DFT results

Q: What does DFT (r2SCAN) give for the scandium hafnium nitride ScHf₄N₅ [I4/m, tetragonal]?
A: The states at the Fermi level per eV per atom of its element (Sc 3d) is 0.39, the states at the Fermi level per eV per atom of its element (Hf 5d) is 0.44 and the states at the Fermi level per eV per atom of its element (N 2p) is 0.093.

Task: estimate the DFT (r2SCAN) result for ordered Zr₃In₀.₇₅Ga₀.₂₅ [P4/mmm, tetragonal].
Answer: mean Bader basin volume (Zr) 19.9 Å³, mean Bader basin volume (In) 28.4 Å³ and mean Bader basin volume (Ga) 25.1 Å³

Task: estimate the hybrid DFT (HSE06) result for the sodium lithium cobalt chloride Na₃Li₃CoCl₈ [R3̄m, rhombohedral].
Answer: theoretical band gap 4.52 eV

Task: estimate the r²SCAN+U result for Li2CoSiO4 [Pmn21].
Answer: volume 10.1 Å³/atom

Task: estimate the r²SCAN+rVV10 shifted to the HSE06 gap result for RbAgNpBr6 [P-31c].
Answer: theoretical onset above band gap 0.07 eV, onset of direct absorption at 10 per μm 3.63 eV, direct absorption at 589 nm 0.00 per μm and efficiency of an ideal solar cell 0.5 μm thick by direct absorption 10.1 %

Task: estimate the DFT (r2SCAN) result for the scandium cobalt arsenide ScCoAs [P6̄2m, hexagonal].
Answer: mean Bader charge (Sc) 1.55 e, mean Bader charge (Co) -0.19 e and mean Bader charge (As) -1.35 e

Q: What does DFT (r2SCAN) give for NdAlH6 [R-3m]?
A: The shear modulus is 53.8 GPa, the Young's modulus is 130 GPa, the Poisson ratio is 0.21, the density is 3.99 g/cm³, the hydrostatic bulk modulus is 72.6 GPa and the universal anisotropy index is 0.89.

Q: What does DFT (r2SCAN) give for Zr₆FeGa₂ intermetallic [P6̄2m, hexagonal]?
A: The log moment slope with log volume is 5.70 and the hydrostatic bulk modulus is 104 GPa.